Computed values

At the PET-OMAD-S (machine-learned potential) level, Zr3TiTa4Si4 (Amm2) (remark: doubtful: the cell and its end members may not have kept one structure) shows an energy of mixing from ZrTaSi and TiTaSi in the I4/mmm structure of 10.54 meV/atom.